initially bare wurtzite ZnO(10-10), after replacing 1.5 O per nm² by 2 Cl each, 1.34 nm² cell by r²SCAN+rVV10 → number of broken back bonds in the cell 0.0
Y/Ta-substituted BaTiO3 in the perovskite structure (1 Ti-site Y and 1 Ti-site Ta per 8 f.u.), zero-stress geometry with Cm symmetry, lowest-energy atomic arrangement found, axes chosen so that apc ≤ bpc ≤ cpc by PBEsol on r²SCAN+rVV10 geometries (remark: this method missed its lab check) → optical permittivity along a 5.45, optical permittivity along b 5.45, optical permittivity along c 5.17
4H-SiC in P63mc, Sn on C's site, 4H polytype, hexagonal (h) C site, charge +1, 1 unpaired electron, no free-carrier scattering, averaged over directions by PBEsol (partly with r²SCAN force constants) + T-matrix and Boltzmann transport (remark: the same calculation in r2SCAN missed its lab check on dopants that give free carriers; the defect's scattering is probably a little low; leaves out scattering by the defect's spin or reorientation; rough, as its electronic state depends on the k-points; sensitive to a small gap between the defect's levels) → threshold defect concentration (lowering the lattice thermal conductivity at 300 K by 10%) 1e+18 cm⁻³, threshold defect concentration (lowering the lattice thermal conductivity at 300 K by 50%) 2.3e+19 cm⁻³
diamond cubic Si in Fd-3m, La on Si's site by r²SCAN → distance from the La atom to its nearest neighbour, Si (charge +1) 2.80 Å, displacement of the La atom from the lattice site (charge +1) 1.13 Å, distance from the La atom to its nearest neighbour, Si (charge 0) 2.89 Å, displacement of the La atom from the lattice site (charge 0) 1.09 Å, distance from the La atom to its nearest neighbour, Si (charge -1) 2.82 Å, displacement of the La atom from the lattice site (charge -1) 1.14 Å